According to CCSD(T)//ωB97X-D3(BJ), the gas-phase dissociative electron attachment e⁻ + SiEt(NMe2)2 → SiEt(NMe2)⁻ + NMe2 (remark: not checked against measurements) has a thermodynamic threshold energy at 0 K of 2.34 eV.

According to B2GP-PLYP-D3(BJ)//ωB97X-D3(BJ), the gas-phase dissociative electron attachment e⁻ + LaCp2(SiH3) → LaCp2 + SiH3⁻ (remark: not checked against measurements) has a thermodynamic threshold energy at 0 K of 1.39 eV.